Computed values

Q: What does PBEsol give for the (11-20) surface of RhCo3Ni2 (P3m1) (7.6 Å film)?
A: The surface energy σ is 2.70 J/m2.

Task: estimate the LDA result for Zr3Ta2AlC2 (P3m1).
Answer: computed bandgap 0.00 eV

Q: What does HSE06 give for a Co atom occupying a Fe lattice site in tetragonal MnFeSi$_2$ (P4/mmm) (1 of 8 replaced)?
A: The electronic DOS in a window of about ±0.4 eV centered on the Fermi energy is 0.432 states/eV per atom.

Task: estimate the PBEsol result for a Cd atom occupying a Sb lattice site in tetragonal Au$_5$AgSb (P4/mmm) (1 of 4 replaced).
Answer: electronic DOS in a window of about ±0.4 eV centered on the Fermi energy 0.347 states/eV per atom